{"compound": "orthorhombic Au2 Bi1 Pb1", "space_group": "Amm2", "method": "DFT-r2SCAN", "real part of the dielectric function at 633 nm": -16, "imaginary part of the dielectric constant at a wavelength of 633 nm": 19}
{"compound": "monoclinic Hf1 Se4 Sn1", "space_group": "C2/m", "method": "r2SCAN+rVV10", "real part of the dielectric function at 633 nm": 8.9, "imaginary part of the dielectric constant at a wavelength of 633 nm": 9.0}